Simulation summary

Compound, Space group, Case, Functional, Remark, Result
hexagonal Co1 Ni1 Ru2, P-6m2, "neutral missing Co atom, vs. pure elements, 36 atoms/cell", MACE-MPA-0 (machine-learned potential), -, formation energy E_f 1.82 eV
cubic Bi3 Yb4, I-43d, "neutral interstitial C atom, 28 atoms per supercell", r²SCAN, "doubtful: the average over energy may be far from the value at the Fermi level itself, and can even change the other way", density of states within about 0.4 eV of the Fermi energy 7.678 states/eV per atom
hexagonal Hf1 In1 Pd1, P-62m, -, HSE06, -, density of states within about 0.2 eV of the Fermi energy 0.312 states/eV per atom
(100) tetragonal Cd1 Ge1 K2 Se4 surface, I-42m, t_film = 11.9 Å, mBEEF, doubtful: it includes the strain energy of another functional's geometry, surface formation energy 0.22 J/m2
(10-10) rhombohedral Ba1 Ga4 Pt2 Rh1 surface, R-3m, t_film = 6.1 Å, PBEsol, -, density of states within about 0.2 eV of the Fermi energy 0.599 states/eV per atom
orthorhombic Mg2 Si1, Pnma, "Al-on-Si substitution, 1 in every 16 substituted", LDA, doubtful: it includes the strain energy of another functional's geometry, substitution energy E_sub 0.91 eV
monoclinic Ir1 Mg2 Zn2, C2/c, -, PET-OMAD-S (machine-learned potential), -, compression modulus 91 GPa
rhombohedral Cu1 Ga4 Ni2 Y1, R-3m, -, SevenNet-l3i5 (machine-learned potential), -, G_VRH 21.69 GPa; Hill-averaged Young's modulus 61.02 GPa; stiffness matrix element C11 166.5 GPa; stiffness matrix element C12 95.36 GPa; stiffness matrix element C13 80.01 GPa; stiffness matrix element C33 143.1 GPa
(110) tetragonal Ni1 Ru4 Y5 surface, P4/mmm, t_film = 9.5 Å, r²SCAN+rVV10, -, surface formation energy 1.88 J/m2
monoclinic Au5 Ga2 Pb2, C2/m, -, PBEsol, -, formation energy from the elements -0.12 eV atom⁻¹
rhombohedral Br4 Ra1 Sr1, R-3m, "Bi-on-Sr substitution, 1 in every 4 substituted", PBEsol, -, substitution energy E_sub 5.98 eV
FePTe, P21/c, -, EV93, -, calculated Eg 0.79 eV
K3NbSe2Te2, Fmm2, "(110) surface, 8.1 Å film", optPBE-vdW, -, electron affinity χ 3.80 eV
orthorhombic Ag1 Al3 Y2 Zn4, C222, "Co-on-Zn substitution (site 2 of 3), 1 in every 12 substituted", HSE06, -, density of states within about 0.4 eV of the Fermi energy 0.384 states/eV per atom
YTi2Co3, P4/mmm, -, PBEsol, -, stiffness matrix element C33 263.7 GPa; stiffness matrix element C44 42.06 GPa; isotropic Poisson ratio (VRH) 0.340; polycrystalline longitudinal sound velocity 5.656 km s⁻¹; polycrystalline transverse sound velocity 2.784 km s⁻¹; Debye characteristic temperature from elastic data 384.4 K
MgIn8, I4/mmm, "(001) surface, 4.9 Å film", r²SCAN, -, density of states within about 0.2 eV of the Fermi energy 0.628 states/eV per atom
tetragonal Al3 Co1 Rh2, P4/mmm, -, HSE06, -, magnetic moment per atom 0.14 Bohr magnetons per atom
tetragonal Mg2TiO4, -, "Bi-on-Ti substitution, 1 in every 4 substituted", LC-ωPBE, doubtful, net spin magnetisation per cell 0.000 Bohr magnetons; highest spin moment of any atom 0.000 Bohr magnetons
Ga1 In1 S1 Te1, -, "neutral missing Te atom in a sheet, 36 atoms per supercell", r²SCAN+D4, doubtful, electron affinity χ 5.12 eV
(001) cubic F6 Ga1 Y1 surface, Fm-3m, t_film = 4.1 Å, HISS, -, calculated Eg 7.44 eV
(110) rocksalt BaPo surface, -, t_film = 12.5 Å, r²SCAN, -, ionisation energy 3.88 eV
Na2H6PtO6, P-3, "sheet, 2 layers", HSE06+D3, -, cleavage energy Ecl 0.57 J/m2
rhombohedral Pt1 Te1, R-3m, "Ru-on-Pt substitution, 1 in every 14 substituted", PET-OMAD-S (machine-learned potential), doubtful: it includes the strain energy of another functional's geometry, substitution energy E_sub 1.49 eV
orthorhombic Mg1 O4 Os1, Cmmm, -, HSE06, -, calculated Eg 1.72 eV
cubic Co1 Mn2 Sn1, F-43m, "Ti-on-Mn substitution (next to 4 Mn and 4 Sn), 1 in every 16 substituted", r²SCAN, "doubtful: the run may have ended in a false, metastable or unconverged electronic or spin state", density of states within about 0.4 eV of the Fermi energy 0.402 states/eV per atom; spin polarisation in the vicinity of the Fermi level 0.30 %; net spin magnetisation per cell 69 Bohr magnetons; highest spin moment of any atom 3.923 Bohr magnetons
orthorhombic Mg2 O3 Zn1, Ama2, -, HSE06, -, calculated widest band gap in the vicinity of the Fermi level 3.665 eV; calculated E_LUMO − E_HOMO 3.665 eV
rhombohedral Au1 Bi1 Mg2 Pd4, R-3m, -, PET-OMat-S (machine-learned potential), -, stiffness matrix element C11 153.0 GPa; stiffness matrix element C12 89.89 GPa; stiffness matrix element C13 79.44 GPa; stiffness matrix element C33 125.2 GPa; stiffness matrix element C44 17.03 GPa
chalcopyrite CuGaS2, I-42d, "Se-on-S substitution, 1 in every 16 substituted", r²SCAN, -, substitution energy E_sub 0.36 eV
orthorhombic As1 Cs2 Li4 Sb1, Pmm2, -, r²SCAN+D3(BJ), -, calculated widest band gap in the vicinity of the Fermi level 1.048 eV; calculated E_LUMO − E_HOMO 1.048 eV
tetragonal H6 Mg2 Sr1, P4/mmm, "Au-on-Mg substitution, 1 in every 8 substituted", PBEsol+D3, "doubtful: the moment doesn't fit the electron count, so bands are partly filled on this k-mesh", net spin magnetisation per cell 0.778 Bohr magnetons; highest spin moment of any atom 0.177 Bohr magnetons
Co2AuS4, I41/amd, "Mn substituting for Au, 1 in 4", PBEsol, doubtful: it relaxed to a cell whose proportions differ from the given one's by over 8%, substitution energy E_sub -0.97 eV
tetragonal Al5 Co2 Cu1 Ru2, P4/mmm, -, r²SCAN, -, formation energy from the elements -0.57 eV atom⁻¹